Nb-V compound Nb$_7$V [No. 139], neutral Nb vacancy defect (next to 13 Nb and 1 V), V-rich case, periodic cell with 32 atoms by PET-OMAD-S (machine-learned potential) → defect formation enthalpy ΔH$_f$ 2.50 eV
Ni$_5$GeAs [No. 123], neutral As interstitial, 28-atom supercell, referenced to the pure elements by MS-PBEl (remark: doubtful: it includes the strain energy of another functional's geometry) → defect formation enthalpy ΔH$_f$ 2.38 eV